First-principles data

crystal & method & largest spin moment within a sphere [μB] \\
\hline
perovskite TlCoF$_{3}$ & r²SCAN+U & 2.65 \\